Simulation summary

- Fe4MnNb [F-43m, no. 216]: DFT (r2SCAN) zz component of the Nb electric-field-gradient tensor in its principal axis system 0.00 ×10²¹ V/m², zz component of the Mn electric-field-gradient tensor in its principal axis system 0.00 ×10²¹ V/m², zz component of the Fe electric-field-gradient tensor in its principal axis system -6.27 ×10²¹ V/m², EFG asymmetry (Fe) 0.00
- Ga2Ni4Ca [P4_2/mnm, no. 136]: DFT (r2SCAN) zz component of the Ca electric-field-gradient tensor in its principal axis system 0.92 ×10²¹ V/m², EFG asymmetry (Ca) 0.49, size of the Ca NMR quadrupolar coupling C_Q 0.910 MHz, highest NQR transition frequency for Ca 0.190 MHz, zz component of the Ni electric-field-gradient tensor in its principal axis system -1.41 ×10²¹ V/m², EFG asymmetry (Ni) 0.86
- YPd7Ge2 [I4/mmm]: DFT (r2SCAN) zz component of the Y electric-field-gradient tensor in its principal axis system -1.61 ×10²¹ V/m², EFG asymmetry (Y) 0.00, zz component of the Ge electric-field-gradient tensor in its principal axis system -1.15 ×10²¹ V/m², EFG asymmetry (Ge) 0.00, size of the Ge NMR quadrupolar coupling C_Q 5.45 MHz, highest NQR transition frequency for Ge 0.908 MHz
- KTeO2Br [P21/m]: DFT (r2SCAN) zz component of the K electric-field-gradient tensor in its principal axis system -0.56 ×10²¹ V/m², EFG asymmetry (K) 0.56, size of the K NMR quadrupolar coupling C_Q 0.811 MHz, highest NQR transition frequency for K 0.426 MHz, zz component of the Te electric-field-gradient tensor in its principal axis system -62.6 ×10²¹ V/m², EFG asymmetry (Te) 0.38
- WO3 [P21/c]: DFT (r2SCAN) zz component of the W electric-field-gradient tensor in its principal axis system 13.5 ×10²¹ V/m², EFG asymmetry (W) 0.89
- C2H10N2Nd2O16S4 [P-1, no. 2]: r2SCAN+rVV10 zz component of the N electric-field-gradient tensor in its principal axis system 2.23 ×10²¹ V/m², EFG asymmetry (N) 0.27, size of the N NMR quadrupolar coupling C_Q 1.10 MHz, highest NQR transition frequency for N 0.901 MHz, zz component of the C electric-field-gradient tensor in its principal axis system 3.79 ×10²¹ V/m², EFG asymmetry (C) 0.34
- MgLa7 [Fm-3m, no. 225]: DFT (r2SCAN) zz component of the Mg electric-field-gradient tensor in its principal axis system 0.00 ×10²¹ V/m²
- EuGe2-type CaSi2 [P-3m1]: DFT (r2SCAN) zz component of the Ca electric-field-gradient tensor in its principal axis system 1.26 ×10²¹ V/m², EFG asymmetry (Ca) 0.00, size of the Ca NMR quadrupolar coupling C_Q 1.24 MHz, highest NQR transition frequency for Ca 0.266 MHz, zz component of the Si electric-field-gradient tensor in its principal axis system -2.08 ×10²¹ V/m², EFG asymmetry (Si) 0.00
- TaTe2 [R-3m, no. 166]: r2SCAN+rVV10 zz component of the Ta electric-field-gradient tensor in its principal axis system -20.4 ×10²¹ V/m², EFG asymmetry (Ta) 0.00, size of the Ta NMR quadrupolar coupling C_Q 1567 MHz, highest NQR transition frequency for Ta 336 MHz, zz component of the Te electric-field-gradient tensor in its principal axis system -9.76 ×10²¹ V/m², EFG asymmetry (Te) 0.00
- Cu3TaNbO8 [P1]: r2SCAN+U zz component of the Ta electric-field-gradient tensor in its principal axis system 17.9 ×10²¹ V/m², EFG asymmetry (Ta) 0.40, size of the Ta NMR quadrupolar coupling C_Q 1369 MHz, highest NQR transition frequency for Ta 288 MHz, zz component of the Nb electric-field-gradient tensor in its principal axis system 7.52 ×10²¹ V/m², EFG asymmetry (Nb) 0.56
- Y4AsTe3 [Cmmm, no. 65]: r2SCAN+rVV10 zz component of the As electric-field-gradient tensor in its principal axis system 0.80 ×10²¹ V/m², EFG asymmetry (As) 0.39, size of the As NMR quadrupolar coupling C_Q 5.99 MHz, highest NQR transition frequency for As 3.07 MHz
- Y3LiSiS7 [P6_3, no. 173]: DFT (r2SCAN) zz component of the Li electric-field-gradient tensor in its principal axis system 0.00 ×10²¹ V/m², zz component of the Y electric-field-gradient tensor in its principal axis system -6.02 ×10²¹ V/m², EFG asymmetry (Y) 0.56, zz component of the Si electric-field-gradient tensor in its principal axis system -0.78 ×10²¹ V/m², EFG asymmetry (Si) 0.00